ωB97M-V/SMD//B3LYP-D4 with 12 explicit outer waters run on [VF3(H2O)3]⁻ anion in water, spin-3/2 octahedral complex finished: total IAO charge of the explicit outer hydration shell = -0.27 e
harmonic transition-state theory on r²SCAN+rVV10//rev-vdW-DF2 run on elementary step CHCCHCHCHCHO* + O* → CHCCHCCHCHO* + OH* on Ru(0001) (remark: the same calculation in rev-vdW-DF2 missed its lab check on barriers) finished: log10 k_fwd (s⁻¹ per site, unit coverages) at 200 °C = -2.9, log10 k_fwd (s⁻¹ per site, unit coverages) at 300 °C = -0.1, log10 k_fwd (s⁻¹ per site, unit coverages) at 400 °C = 1.9, log₁₀(k_−1/s⁻¹), reverse step, per site with θ = 1 for each reacting adsorbate, T = 300 °C = 2.7
DD-RSH-CAM run on diamond cubic Si [No. 227], interstitial titanium (Ti_{i}) (remark: a lower state may be missing; a less sure level; less sure for a partly filled d or f shell; a charge may not be stable; this method missed its lab check) finished: trap level Et − Ev (+2/+1) = 0.16 eV, trap depth Ec − Et (+2/+1) = 0.93 eV; vs expt.: Si (Fd-3m): defect level above the valence band = 0.27 eV (for Ti, double donor (+/++), interstitial), defect level above the valence band = 0.28 eV (for Ti, double donor, interstitial, activation energy)
PBEsol + Boltzmann transport with electron-phonon scattering run on rock-salt YAs [Fm-3m] (remark: the same calculation in r2SCAN missed its lab check) finished: phonon-limited electrical resistivity at 295 K = 20.6 μΩ cm, phonon-limited electron mean free path at 295 K, calculated as ρλ divided by the phonon-limited resistivity = 26.6 nm